aluminum at a Σ = 19 (331)[1-10] symmetrical tilt boundary in an fcc copper bicrystal (one segregated atom for every 1.11 nm² of boundary) was studied in DFT (r2SCAN) (remark: this method missed its lab check), where its min E_seg vs. substitutional solute in bulk Cu (E_seg < 0: segregation favored) equals -0.12 eV.